Si(100)-(2×1) with H-Si-Si-H surface dimers (one H per dimer atom), full inhibitor layer of ethanol (bound by EtOH → C2H5O* + H*, opening a bond of the surface), surface cell area 1.18 nm², 3.4 molecules nm⁻² | r2SCAN+rVV10 (remark: this layer may not form) | diameter of the largest hole left once the weakest-bound molecule is removed 4.4 Å | surface coverage θ from the molecules' van der Waals radii 0.64 | largest pinhole diameter 3.0 Å | mean h$_{top}$ of the molecules, measured from the surface 4.4 Å
indium zinc oxide (amorphous, 5 In per 1 Zn), O atom (bonded to 4 In at 2.09 to 2.28 Å), pristine, quenched model 2 | LAK on r2SCAN geometries (remark: such values missed their lab check; a learned potential made the glass; the sign means little, as η is near 1) | nuclear quadrupole coupling constant C_Q of ¹⁷O -2.87 MHz
the gas-phase dissociative electron attachment e⁻ + YCl3(PH3) → YCl3⁻ + PH3 | r2SCAN-D4//ωB97X-D3(BJ) (remark: not checked against measurements) | thermochemical reaction threshold ΔE(0 K) -0.75 eV
polar orthorhombic (Pca21) Hf0.5Zr0.5O2 with La on 6.25% of the cation sites, Al on 6.25% of the cation sites and compensating vacancies on 3.12% of the O sites, stress-free, one quasi-random Hf14Zr14La2Al2O62 cell | DFT (PBEsol) (remark: not checked against measurements; the polar phase is strongly distorted) | a-axis length 5.246 Å | lattice constant b 5.056 Å | unit-cell edge c 5.094 Å
the gas-phase ion-pair formation e⁻ + CF3OCHF2 → CHF2OCF2⁺ + F⁻ + e⁻, parent molecule: difluoromethyl trifluoromethyl ether | r2SCAN-D4//ωB97X-D3(BJ) (remark: not checked against measurements) | thermochemical reaction threshold ΔE(0 K) 9.82 eV
Cl-adsorbed InP(110) (θ = 10.9 Cl/nm², initially adsorbate-free surface), reaction HCl(g) → Cl(surface) + 1/2 H2(g), surface unit cell of 1.47 nm² | RPBE//r2SCAN+rVV10 (remark: r2SCAN+rVV10 missed its lab check on metals; a rebuilt layer, which a real surface needn't reach) | mean ΔE$_{rxn}$ from zero up to this coverage -0.38 eV
(0001) face of beta-Si$_{3}$N$_{4}$ carrying 6.0 NH$_{2}$ sites and 6.0 NH sites per nm², band of the N-H stretch of hydrogen-bonded NH2 bonded to two Si (the lower in wavenumber of 2 such; one mode per cell) at the reacting site before the step N-MoF5* + N2H4 → N-MoF4(NHNH2)* + HF (earlier: MoF6 binds at N-H and loses F as HF; one surface proton had also moved), 1.5 nm² supercell | rev-vdW-DF2 | average length of the stretching bonds 1.062 Å
interstitial H in amorphous InGaZnO4 of low density (5.53 g/cm³) | DD-PBE0 (remark: a learned potential made the glass; not checked against measurements) | std. dev. over samples of the (+1/-1) CTL (lowest-energy site per charge state, hydride sites only at charge -1) 0.10 eV
Pt (Fm-3m), free-standing 1.76 nm thick (100) film, 9 atomic layers | DFT (PBEsol) | density of states at the Fermi level 2.20 states/(eV atom)
an isolated pair of neutral Al and Sc atoms, lowest electronic state found, head-on collision, by centre-of-mass energy | scalar-relativistic LDA (remark: not checked against measurements) | minimum internuclear distance at a collision energy of 1000 eV 0.4254 Å | minimum internuclear distance at a collision energy of 3000 eV 0.2684 Å
amorphous organosilicate dielectric (SiCOH) with a CH$_{2}$ bridge fraction of 0.25 (model composition Si$_{32}$C$_{16}$O$_{48}$H$_{32}$), one HCl molecule | r2SCAN on r2SCAN+rVV10 geometries (remark: not checked against measurements; the glass is a bond-switching model; in some cells the top is approximate, as no saddle converged, or what the saddle joins is unconfirmed, or the barrier is only a lower bound for its path, or a lower path may be missing) | activation energy for permeation, from the gas phase to the top of the easiest path through the glass (median of 5 cells) 0.91 eV | median migration energy E$_{m}$ of 5 model cells (deepest site to the peak of the lowest-barrier path across the glass) 1.13 eV
one Ru adatom on strained Co(0001) (ε$_{xx}$ = ε$_{yy}$ = +1.5%) | r2SCAN+rVV10 (remark: this method missed its lab check on metal adatoms) | atomic adsorption energy with respect to the isolated atom (negative means binding) -4.945 eV